DFT results

At the PET-OMat-S (machine-learned potential) level, trigonal W5MoN6 in P3m1 shows a formation energy of -0.19 eV/atom.